{"compound": "one Ta atom filling a monovacancy 2.2 Å beneath the Rh(111) surface", "method": "BEEF-vdW on rescaled rev-vdW-DF2 geometries", "remark": "the same calculation in rev-vdW-DF2 missed its lab check on pure metals", "substitution energy E_sub (Ta on the Rh site, elemental solid reference states) [eV]": -2.62, "segregation energy relative to the equivalent site 4.3 Å below the surface (negative if this site is favored) [eV]": -0.55}
{"compound": "polar orthorhombic (Pca21) ZrO₂ with Mg on 3.12% of the cation sites and compensating vacancies on 1.56% of the O sites", "system": "(001) film at -3% biaxial strain, one quasi-random Zr31MgO63 cell", "method": "DFT-LDA", "remark": "not checked against measurements", "a lattice parameter [Å]": 5.047, "cell parameter b [Å]": 4.864, "c [Å]": 5.154}
{"compound": "TiN(111) bearing a full monolayer of O on the next N sites, one third of them capped with H, vs. amorphous HfO₂ at 6.7 OH/nm²", "system": "initial uptake of tetrakis(dimethylamido)hafnium after the inhibitor butanethiol (100 Pa; a layer with a one-molecule gap in each cell wherever it stays), precursor at 10 Pa", "method": "transition-state theory on optB88-vdW//r2SCAN+rVV10 (no better than guessing on published processes)", "remark": "r2SCAN+rVV10 missed its lab check on sticking probabilities; first steps on ideal surfaces, not a film's selectivity; one patch of a glass that a learned potential made; this approach missed its lab check on selectivity; uptake on HfO2 is rough; uptake on oxidised TiN is rough", "log₁₀(r(oxidised TiN)/r(HfO₂)), T = 150 °C": 0.0, "log₁₀(r(oxidised TiN)/r(HfO₂)), T = 250 °C": 0.0, "log₁₀(r(oxidised TiN)/r(HfO₂)), T = 350 °C": 0.4}
{"compound": "first intermediate in the aqueous cleavage of the Si-O bond of Si(OSiH3)2F-OSiH3 (a cluster model of SiO2) by water", "system": "3 further explicit waters, in pure water, associative path; at this point: adduct", "method": "ωB97M-V/SMD//B3LYP-D4", "bond order (Wiberg) of the Si–O linkage to the departing fragment": 0.70, "IAO-derived charge of the silicon center [e]": 1.91, "IAO atomic charge on the departing O atom [e]": -1.02}
{"compound": "atomic N adsorbed on Mo(110) precovered with 16.9 Si per nm²", "system": "1.12 nm² cell", "method": "r2SCAN+rVV10//rev-vdW-DF2", "remark": "the same calculation in rev-vdW-DF2 missed its lab check on clean surfaces", "ΔE_form (ref. NH₃(g) and H₂(g)) [eV]": 0.05, "change in adsorption energy relative to the clean surface (positive = weaker binding) [eV]": 1.00}
{"compound": "the gas-phase dissociative ionization e⁻ + NiBr(NH2) → NiBr + NH2⁺ + 2 e⁻", "method": "B2GP-PLYP-D3(BJ)//ωB97X-D3(BJ)", "remark": "not checked against measurements", "thermodynamic energy threshold E_thr at 0 K [eV]": 13.58}
{"compound": "gas-phase reaction Ti(tBu)4 → Ti(tBu)3 + tBu", "method": "ωB97M(2)//PBE0-D3(BJ)", "bond dissociation enthalpy at 298 K [kJ/mol]": 213.2}
{"compound": "isolated system of one neutral titanium atom and one neutral cadmium atom", "system": "lowest electronic state found, relative to the separate atoms", "method": "scalar-relativistic Hartree-Fock", "remark": "not checked against measurements; the basis may hold a barely bound electron too tightly", "pair interaction energy at an interatomic distance of 0.25 Å [eV]": 10827.6}
{"compound": "isolated system of one neutral nickel atom and one neutral cadmium atom", "system": "lowest electronic state found, classical scattering by the repulsive part of the potential, Cd striking Ni at rest, by laboratory energy", "method": "scalar-relativistic r2SCAN", "remark": "not checked against measurements", "nuclear contribution to the stopping cross section at 292 eV [eV Å²]": 562, "nuclear contribution to the stopping cross section at 875 eV [eV Å²]": 1060, "nuclear contribution to the stopping cross section at 2915 eV [eV Å²]": 1900, "nuclear contribution to the stopping cross section at 8746 eV [eV Å²]": 3090}
{"compound": "layered perovskite Sr₃Ti₂O₇ (Ruddlesden-Popper) with 2 La and 2 Na in place of Sr for every 2 formula units", "system": "lowest arrangement found, stress-free, space group Cc, the ideal Ruddlesden-Popper cell's axes a ≤ b", "method": "r2SCAN+rVV10", "remark": "not checked against measurements; includes local shifts around the defects", "site-averaged Ti polar displacement δ_a [Å]": 0.006, "avg. Ti polar shift ∥ b [Å]": 0.006, "average polar displacement of Ti along c [Å]": 0.098}
{"compound": "P at the symmetric (101̄2)[12̄10] tilt GB in Ru (hcp)", "system": "substituting for Ru, 5.84 solute atoms per nm²", "method": "r2SCAN + Landauer transport", "remark": "this method missed its lab check on pure metals' clean boundaries; may not be converged", "ΔRA relative to the clean boundary [fΩ m²]": -0.075, "Sharvin-corrected specific resistance [fΩ m²]": 0.470, "electron reflection coefficient R (mean) [%]": 45.0, "G/A (Landauer) [×10¹⁵ S/m²]": 0.9582}
{"compound": "amorphous In-Ga-Zn oxide (In:Ga:Zn = 2:1:2)", "system": "28 Zn atoms, defect-free, quenched sample 1", "method": "HSE06 on r2SCAN geometries", "remark": "such values missed their lab check; a learned potential made the glass", "⁶⁷Zn C_Q magnitude averaged over all sites [MHz]": 24.6, "average magnitude of C_Q(⁶⁷Zn) for the 21 Zn atoms bonded to 4 O [MHz]": 23.2, "average magnitude of C_Q(⁶⁷Zn) for the 6 Zn atoms bonded to 5 O [MHz]": 23.9}
{"compound": "tantalum nitride", "space_group": "P6̄m2, hexagonal", "system": "vacancy-assisted silver migration, on N's site, paired with a vacancy of N", "method": "RPBE on r2SCAN geometries", "remark": "not checked against measurements; may not be converged with the cell's size; the host rearranges differently round the pair and the lone vacancy", "impurity–vacancy binding energy (positive if attractive) [eV]": 1.05}
{"compound": "bilayer of α-In2Se3 (fourfold side down) on α-In2Se3 (fourfold side up) midway between AcBbA BcCaB and AcBbA CaAbC stacking", "system": "sites lettered from the bottom, anions in capitals, doped by two symmetric gates, carriers at 300 K, atoms held fixed", "method": "rev-vdW-DF2 with spin-orbit coupling", "remark": "not checked against measurements", "electronic free energy relative to AcBbA BcCaB stacking with 3×10¹³ holes per cm² [meV per unit cell]": 20.08, "electronic free energy relative to AcBbA BcCaB stacking with 1×10¹³ holes per cm² [meV per unit cell]": 20.43, "electronic free energy relative to AcBbA BcCaB stacking with 0.3×10¹³ holes per cm² [meV per unit cell]": 20.47, "electronic free energy relative to AcBbA BcCaB stacking with no carriers [meV per unit cell]": 20.47, "electronic free energy relative to AcBbA BcCaB stacking with 0.3×10¹³ electrons per cm² [meV per unit cell]": 20.49, "electronic free energy relative to AcBbA BcCaB stacking with 1×10¹³ electrons per cm² [meV per unit cell]": 20.49}
{"compound": "amorphous InGaZnO₄ quenched at 3 K/ps", "system": "O atom (bonded to 3 Ga; 3.00 Å from the defect) at an O vacancy holding one H (charge -1; as H on metal; the missing O was bonded to 3 In; nearest metals In at 1.6 Å, In at 2.1 Å, In at 2.2 Å, Ga at 2.9 Å and Ga at 3.5 Å)", "method": "r2SCAN meta-GGA", "remark": "not checked against measurements; a learned potential made the glass; metals trap two of the electrons, and in HSE06 such forms are almost never as stable as charge +1; without the cell's charged background, about 0.2 eV higher per unit of positive charge; with the core hole its sign may differ", "initial-state O 1s binding energy relative to the average for oxygen in the defect-free film [eV]": 0.01, "initial-state O 1s core-level binding energy shift relative to the same atom in the defect-free structure [eV]": 0.18}
{"compound": "Cu(100), with half a layer of Cl in fourfold hollows (c(2×2))", "system": "reaction Cl* + BuSH → SBu* + HCl (BuSH = butanethiol), 1.01 nm² cell", "method": "optB88-vdW//r2SCAN+rVV10", "remark": "not checked against measurements", "ΔE_rxn (separated reactants → adsorbed products) [eV]": -0.26, "E(separated products) − E(separated reactants) [eV]": 0.07, "reaction energy including product desorption, relative to the separated reactants, with the surface annealed [eV]": -0.03, "desorption energy E_des of the gas-phase product [eV]": 0.33}
{"compound": "clean W(110)", "system": "reaction Hf(NMe2)4 → C8H23HfN4* + H* (by C-H scission; Hf(NMe2)4 = tetrakis(dimethylamido)hafnium) at a full inhibitor layer of butyl(dimethylamino)dimethylsilane (bound by SiMe2(nBu)(NMe2) → SiC8H20N* + ½ H2; 2.0 per nm²), 1.48 nm² cell", "method": "optB88-vdW//r2SCAN+rVV10", "remark": "not checked against measurements; the inhibitors move aside, over an unknown barrier", "ΔE_rxn (separated reactants → adsorbed products) [eV]": -0.14}
{"compound": "SiH₃ on am-HfO₂ with a surface OH concentration of 6.7×10¹⁴ cm⁻²", "system": "coverage 0.84 per nm², intact", "method": "RPBE-D3//r2SCAN+rVV10", "remark": "not checked against measurements; one small patch, and a learned potential made the glass", "adsorption energy E_ads (negative = exothermic) [eV]": -0.67}
{"compound": "aqueous conversion of [WO2(C6H6O7)(OH)]⁻ (distorted octahedral, singlet, ligand bound by 1 alcohol O and 2 carboxyl O, protonated at carboxyl O ×2) to [WO(C6H5O7)(OH)2]⁻ (octahedral, singlet, ligand bound by 1 alcohol O and 2 carboxyl O, protonated at carboxyl O)", "system": "balanced by liquid water; ligand, in any protonation state: citrate", "method": "r2SCAN-D4/SMD//B3LYP-D4 with no outer waters", "remark": "not checked against measurements", "change in standard Gibbs free energy at 25 °C [kJ/mol]": -11.7}
{"compound": "Cu_Pt in free-standing monolayer 1T-PtSe₂", "method": "HSE06 hybrid DFT", "remark": "a charge is only barely stable; such values missed their lab check", "(1+/0) charge transition level above the VBM [eV]": 0.01, "(1+/0) charge transition level below the CBM [eV]": 1.96, "(+1/0) transition level referenced to vacuum [eV]": -6.12}
{"compound": "isolated system of one neutral strontium atom and one neutral antimony atom", "system": "lowest electronic state found, relative to the separate atoms", "method": "scalar-relativistic ωB97M-V", "remark": "not checked against measurements", "pair interaction energy at an interatomic distance of 2.2 Å [eV]": 2.522, "pair interaction energy at an interatomic distance of 2.4 Å [eV]": 0.776, "pair interaction energy at an interatomic distance of 2.6 Å [eV]": -0.199, "pair interaction energy at an interatomic distance of 2.8 Å [eV]": -0.658}
{"compound": "the reaction Al(iPr-amd)(C2H5)2* → Al(iPr-amd)(C2H5)* + C2H5* on Al/Co-terminated CoAl(110)", "system": "iPr-amd: N,N'-diisopropylacetamidinate", "method": "RPBE//rev-vdW-DF2", "remark": "this method puts whole depositions too far uphill", "ΔE_rxn (species adsorbed separately) [eV]": -1.25}
{"compound": "amorphous In-Zn mixed oxide with a molar In-to-Zn ratio of 1:1", "system": "O atom (bonded to 2 In and 2 Zn; 2.47 Å from the defect) (the higher in coupling of 2 such) at interstitial H (charge -1; as H on metal; nearest metals Zn at 1.7 Å, Zn at 1.8 Å, In at 2.8 Å, Zn at 2.9 Å and Zn at 3.1 Å)", "method": "LAK on r2SCAN geometries", "remark": "such values missed their lab check; a learned potential made the glass; usually not the lowest form at this charge", "¹⁷O QCC (C_Q) [MHz]": 3.45}
{"compound": "perovskite SrTiO3 with 1 La for Sr and 1 Na for Sr in 8 formula units", "system": "lowest arrangement found, stress-free, space group P-4m2, pseudocubic axes a ≤ b ≤ c", "method": "DFT-LDA", "remark": "not checked against measurements; functionals disagree on whether it's polar; omits the quantum motion that keeps real SrTiO3 non-polar; includes local shifts around the defects", "polarization P from ionic displacements and formal charges [μC/cm2]": 0.0}